Computed values

Formula  Space group  Method  Result
monoclinic Au-Ga-Bi compound Au₄Ga₂Bi₃  No. 12  DFT-r2SCAN  abs. cross section per particle volume (small sphere in water, 400–700 nm) 10 μm²/μm³; abs. cross section per particle volume (small sphere in water, 700–1350 nm) 2.7 μm²/μm³
hexagonal Mg₄Ir₂GeSi  No. 187  DFT-r2SCAN  elastic stiffness C11 257 GPa; elastic stiffness C12 122 GPa; elastic stiffness C13 47.2 GPa; elastic stiffness C33 150 GPa; elastic stiffness C44 70.6 GPa